PBEsol+SOC predicts that a (001) surface slab of MnSi$_{2}$ (manganese silicide) (~15 Å thick) has a net spin moment of 0.1 Bohr magnetons per atom.

PET-OMAD-S (machine-learned potential) gives the neutral La vacancy (VLa) in tetragonal SrLaRu$_{2}$Si$_{2}$ (strontium lanthanum ruthenium silicide) (P4mm) (vs. pure elements, 24 atoms/cell) a formation enthalpy of 2.7 eV.

vdW-DF-cx predicts that the (100) face of orthorhombic RbSb (rubidium antimonide) (P2$_{1}$2$_{1}$2$_{1}$) (10.8 Å thin film) has a computed E$_{g}$ of 0.1 eV. Experiment gives bulk RbSb (P212121) a band gap of 0.88 eV.

LDA predicts that the neutral Br vacancy (VBr) (next to 3 Fr and 3 Rb) in trigonal FrRb$_{2}$Br$_{3}$ (francium rubidium bromide) (P$\bar{3}$m1) (supercell size: 24 atoms) (remark: doubtful: the moment doesn't fit the electron count, so bands are partly filled on this k-mesh) has a total spin magnetic moment of the cell of 0.779 μB and a highest spin magnetic moment among all atomic sites of 0.023 μB.

HSE06 predicts that hexagonal Mg$_{3}$BN$_{3}$ has a computed widest DOS gap near the Fermi level E$_{F}$ of 2.513 eV and a computed energy gap between occupied and unoccupied states of 2.513 eV.

HSE06 predicts that tetragonal intermetallic Sc$_{3}$RuPt$_{2}$(110) (P4/mmm) (7.0 Å thin film) has a computed E$_{g}$ of 0.0 eV.

HISS gives orthorhombic intermetallic Y$_{6}$Rh$_{5}$Cu(010) (Cmmm) (7.2 Å thin film) a workfunction of 3.5 eV.

r2SCAN gives a neutral Bi-on-Sc antisite (BiSc) in orthorhombic Sc$_{2}$WBiO$_{8}$ (scandium tungsten bismuth oxide) (Cmmm) (vs. pure elements, 24 atoms/cell) a formation enthalpy of 7.2 eV.

PBEsol predicts that orthorhombic intermetallic LaCoRhPt$_{3}$ (Imma) (remark: not the ground state) has a net spin moment of 0.2 Bohr magnetons per atom.

PBEsol predicts that Hf substituting for La in LaY3O6 (R3) (1 in 4) has a total spin magnetic moment of the cell of 0.926 μB and a highest spin magnetic moment among all atomic sites of 0.098 μB.

PBEsol predicts that the neutral P vacancy (VP) (site 2 of 2) in orthorhombic Rb$_{2}$P$_{3}$ (rubidium phosphide) (Fmmm) (phosphorus-rich, 30 atoms/cell) has a formation enthalpy of 1.7 eV.

PBEsol predicts that Nb2C (P-3m1) has a DOS near E$_{F}$ (about ±0.4 eV) of 0.508 states/eV per atom.

HSEsol gives the (100) surface of Ti2Nb3Ru5 (C2/m) (12.9 Å film) (remark: doubtful: it includes the strain energy of another functional's geometry) a surface energy per unit area of 2.8 J m⁻².

OFR2 predicts that cubic intermetallic Mn$_{2}$CoAl (F$\bar{4}$3m) (remark: doubtful: the moment doesn't fit the electron count, so bands are partly filled on this k-mesh) has a highest spin magnetic moment among all atomic sites of 3.453 μB.

MS-PBEl predicts that orthorhombic intermetallic TiNi$_{5}$(010) (Cmmm) (21.1 Å thin film) has a DOS near E$_{F}$ (about ±0.2 eV) of 1.079 states/eV per atom.

r2SCAN gives a neutral Sr-on-Ba antisite (SrBa) in cubic intermetallic Ba$_{6}$Sr$_{2}$Pd (Fm$\bar{3}$m) (supercell size: 36 atoms) a mean outward relaxation of the nearest neighbours around the defect of -0.018 Å and a maximum host-atom displacement of 0.042 Å.

HSE06 gives hexagonal Ti$_{2}$InN (titanium indium nitride) (P6$_{3}$/mmc) a DOS near E$_{F}$ (about ±0.4 eV) of 0.387 states/eV per atom.

r2SCAN gives monoclinic Zr$_{3}$Ni$_{4}$Si$_{2}$Ge$_{2}$ (Cm) a density of 7.357 g cm⁻³, an average nearest-neighbour interatomic distance of 2.459 Å, a cell parameter a of 14.33 Å, a lattice constant b of 3.885 Å, a unit-cell edge length c of 6.438 Å and an angle β between the conventional lattice vectors a and c of 116.6 °.

HSE06 gives neutral F in an interstitial position (F$_{\mathrm{i}}$) in trigonal RbMgIrCl$_{6}$ (rubidium magnesium iridium chloride) (P312) (supercell size: 27 atoms) (remark: doubtful: the run may have ended in a false, metastable or unconverged electronic or spin state) a computed widest DOS gap near the Fermi level E$_{F}$ of 2.394 eV, a computed energy gap between occupied and unoccupied states of 0.192 eV and a highest spin magnetic moment among all atomic sites of 0.592 μB.

r2SCAN+SOC gives a W substitutional on Si (WSi) in hexagonal Nb$_{5}$Si$_{3}$ (niobium silicide) (P6$_{3}$/mcm) (with 16.7% tungsten) a DOS near E$_{F}$ (about ±0.4 eV) of 0.711 states/eV per atom.

SevenNet-0+D3(BJ) (machine-learned potential) predicts that RbKZnSi (Amm2) has a Debye temperature from elastic wave velocities of 155.5 K.

HISS gives a (100) surface slab of intermetallic Zr$_{2}$Co$_{2}$Sn (with a thickness of about 11 Å, orientation given in the ordered crystal's own axes) a workfunction of 3.2 eV.

HSE06 predicts that the (101) surface of RhCo (P4/mmm) (10.5 Å film) has a computed E$_{g}$ of 0.0 eV.

PBEsol predicts that trigonal intermetallic Hf$_{2}$Ni$_{4}$ZnAl(10$\bar{1}$0) (P$\bar{3}$m1) (7.0 Å thin film) has a DOS near E$_{F}$ (about ±0.2 eV) of 0.607 states/eV per atom.